Al₂NbTi (space group P4/mmm)
functional: r2SCAN meta-GGA
stiffness matrix element C11: 180 GPa
stiffness matrix element C12: 134 GPa
stiffness matrix element C13: 105 GPa
stiffness matrix element C33: 199 GPa
stiffness matrix element C44: 129 GPa
stiffness matrix element C66: 109 GPa

NH₄TlCl₄ (space group I4₁/a)
functional: r2SCAN+rVV10
stiffness matrix element C11: 23.5 GPa
stiffness matrix element C12: 14.3 GPa
stiffness matrix element C13: 12.6 GPa
stiffness matrix element C33: 26.1 GPa
stiffness matrix element C44: 5.6 GPa
stiffness matrix element C66: 8.2 GPa

Au₄Pd₂Ba₃ (space group C2/m)
functional: r2SCAN meta-GGA
stiffness matrix element C44: 17.3 GPa
stiffness matrix element C55: 22.2 GPa
stiffness matrix element C66: 17.4 GPa
stiffness matrix element C15: -9.4 GPa
stiffness matrix element C25: -18.1 GPa
stiffness matrix element C35: -10.0 GPa

ordered AgInTe₀.₅Se₁.₅ (space group C2)
functional: r2SCAN+rVV10
stiffness matrix element C46: -0.8 GPa

AlNi₂Er₂ (space group Immm)
functional: r2SCAN meta-GGA
stiffness matrix element C44: 24.3 GPa
stiffness matrix element C55: 38.8 GPa
stiffness matrix element C66: 60.8 GPa

Hf₇CeO₁₆ (space group P1̄)
functional: r2SCAN meta-GGA
stiffness matrix element C44: 112 GPa
stiffness matrix element C55: 108 GPa
stiffness matrix element C66: 71.6 GPa
stiffness matrix element C14: -2.6 GPa
stiffness matrix element C15: -30.2 GPa
stiffness matrix element C16: 9.3 GPa

CuRh₅Ti₄ (space group P4/mmm)
functional: r2SCAN meta-GGA
remark: elastically unstable
stiffness matrix element C11: 221 GPa
stiffness matrix element C12: 249 GPa
stiffness matrix element C13: 145 GPa
stiffness matrix element C33: 329 GPa
stiffness matrix element C44: 67.8 GPa
stiffness matrix element C66: 89.8 GPa

YInGa2S6 (space group C2/c)
functional: r2SCAN meta-GGA
stiffness matrix element C44: 37.3 GPa
stiffness matrix element C55: 32.0 GPa
stiffness matrix element C66: 22.6 GPa
stiffness matrix element C15: 1.8 GPa
stiffness matrix element C25: 4.9 GPa
stiffness matrix element C35: -6.2 GPa

Cr₃Zn₂O₈ (space group P1̄)
functional: r2SCAN+U
stiffness matrix element C24: -0.4 GPa
stiffness matrix element C25: 19.6 GPa
stiffness matrix element C26: 2.3 GPa
stiffness matrix element C34: -1.2 GPa
stiffness matrix element C35: 8.9 GPa
stiffness matrix element C36: -3.7 GPa

monoclinic VAg₃O₄
functional: r2SCAN meta-GGA
stiffness matrix element C11: 63.2 GPa
stiffness matrix element C12: 58.7 GPa
stiffness matrix element C13: 64.3 GPa
stiffness matrix element C22: 99.8 GPa
stiffness matrix element C23: 85.0 GPa
stiffness matrix element C33: 136 GPa

ZnPt₅Ta₄ (space group P4/mmm)
functional: r2SCAN meta-GGA
stiffness matrix element C11: 466 GPa
stiffness matrix element C12: 108 GPa
stiffness matrix element C13: 170 GPa
stiffness matrix element C33: 393 GPa
stiffness matrix element C44: 141 GPa
stiffness matrix element C66: 58.3 GPa

RhSrBa₂O₆ (space group C2/m)
functional: r2SCAN meta-GGA
stiffness matrix element C44: 24.3 GPa
stiffness matrix element C55: 54.6 GPa
stiffness matrix element C66: 14.2 GPa
stiffness matrix element C15: 13.8 GPa
stiffness matrix element C25: -21.4 GPa
stiffness matrix element C35: -5.9 GPa

In₂Zn₂Ba₃ (space group C2/m)
functional: r2SCAN meta-GGA
stiffness matrix element C46: 1.7 GPa

CsDyCdSe3 (space group Cmcm)
functional: r2SCAN+rVV10
stiffness matrix element C11: 65.3 GPa
stiffness matrix element C12: 15.7 GPa
stiffness matrix element C13: 14.3 GPa
stiffness matrix element C22: 35.6 GPa
stiffness matrix element C23: 10.6 GPa
stiffness matrix element C33: 82.0 GPa

YbNi2 (space group Fd-3m)
functional: r2SCAN meta-GGA
stiffness matrix element C11: 175 GPa
stiffness matrix element C12: 91.4 GPa
stiffness matrix element C44: 63.3 GPa

MoCr5 (space group Cmmm)
functional: r2SCAN meta-GGA
stiffness matrix element C11: 275 GPa
stiffness matrix element C12: 80.3 GPa
stiffness matrix element C13: 27.8 GPa
stiffness matrix element C22: 273 GPa
stiffness matrix element C23: 26.5 GPa
stiffness matrix element C33: 322 GPa

V₂ErK₃O₈ (space group P3̄m1)
functional: r2SCAN meta-GGA
stiffness matrix element C11: 123 GPa
stiffness matrix element C12: 32.6 GPa
stiffness matrix element C13: 19.4 GPa
stiffness matrix element C33: 81.5 GPa
stiffness matrix element C44: 15.2 GPa
stiffness matrix element C14: -6.4 GPa

Ir₆Ti₅Sc (space group Immm)
functional: r2SCAN meta-GGA
stiffness matrix element C44: 81.5 GPa
stiffness matrix element C55: 140 GPa
stiffness matrix element C66: 69.4 GPa

NaCo2(SO3)2(OH)·H2O (space group P-1)
functional: r2SCAN+U+rVV10
stiffness matrix element C45: 2.5 GPa
stiffness matrix element C46: 1.3 GPa
stiffness matrix element C56: -7.6 GPa

Tb6Ni2Ga (space group Immm)
functional: r2SCAN meta-GGA
stiffness matrix element C11: 88.5 GPa
stiffness matrix element C12: 38.3 GPa
stiffness matrix element C13: 52.2 GPa
stiffness matrix element C22: 94.7 GPa
stiffness matrix element C23: 39.4 GPa
stiffness matrix element C33: 95.3 GPa

Zn₅WTi₆ (space group Cmmm)
functional: r2SCAN meta-GGA
stiffness matrix element C44: 101 GPa
stiffness matrix element C55: 99.7 GPa
stiffness matrix element C66: 17.1 GPa

Pt₂Ba₆Se (space group R3)
functional: r2SCAN meta-GGA
stiffness matrix element C15: 1.6 GPa

Cu₈BaAs₄ (space group I4/m)
functional: r2SCAN meta-GGA
stiffness matrix element C16: 11.5 GPa

InAg₄Sc (space group F4̄3m)
functional: r2SCAN meta-GGA
stiffness matrix element C11: 138 GPa
stiffness matrix element C12: 74.9 GPa
stiffness matrix element C44: 47.8 GPa

PdSiTe3 (space group C2/m)
functional: r2SCAN+rVV10
stiffness matrix element C11: 31.0 GPa
stiffness matrix element C12: 11.4 GPa
stiffness matrix element C13: 12.9 GPa
stiffness matrix element C22: 104 GPa
stiffness matrix element C23: 15.3 GPa
stiffness matrix element C33: 24.9 GPa

ZnCoLa (space group C2/m)
functional: r2SCAN meta-GGA
stiffness matrix element C11: 79.2 GPa
stiffness matrix element C12: 67.6 GPa
stiffness matrix element C13: 31.7 GPa
stiffness matrix element C22: 103 GPa
stiffness matrix element C23: 55.5 GPa
stiffness matrix element C33: 63.9 GPa

CaY2Si3O10 (space group P-1)
functional: r2SCAN meta-GGA
stiffness matrix element C44: 42.1 GPa
stiffness matrix element C55: 23.4 GPa
stiffness matrix element C66: 38.0 GPa
stiffness matrix element C14: -4.1 GPa
stiffness matrix element C15: 5.3 GPa
stiffness matrix element C16: -10.9 GPa

IrZr₂ (space group I4/mcm)
functional: r2SCAN meta-GGA
stiffness matrix element C11: 194 GPa
stiffness matrix element C12: 172 GPa
stiffness matrix element C13: 81.5 GPa
stiffness matrix element C33: 215 GPa
stiffness matrix element C44: 41.9 GPa
stiffness matrix element C66: 28.3 GPa

CsLa(SO4)2 (space group P21/c)
functional: r2SCAN meta-GGA
stiffness matrix element C44: 29.4 GPa
stiffness matrix element C55: 17.3 GPa
stiffness matrix element C66: 13.9 GPa
stiffness matrix element C15: -7.9 GPa
stiffness matrix element C25: -0.7 GPa
stiffness matrix element C35: -9.2 GPa

Pt₂IrGe₄ (space group C2/m)
functional: r2SCAN meta-GGA
stiffness matrix element C11: 326 GPa
stiffness matrix element C12: 100 GPa
stiffness matrix element C13: 100 GPa
stiffness matrix element C22: 165 GPa
stiffness matrix element C23: 117 GPa
stiffness matrix element C33: 258 GPa

SnK₄O₄ (space group P1̄)
functional: r2SCAN meta-GGA
stiffness matrix element C45: -1.9 GPa
stiffness matrix element C46: 1.1 GPa
stiffness matrix element C56: -0.3 GPa

NbAl₃Ca₃Si₂O₁₄ (space group P321)
functional: r2SCAN meta-GGA
stiffness matrix element C11: 163 GPa
stiffness matrix element C12: 73.7 GPa
stiffness matrix element C13: 79.6 GPa
stiffness matrix element C33: 240 GPa
stiffness matrix element C44: 50.2 GPa
stiffness matrix element C14: -1.7 GPa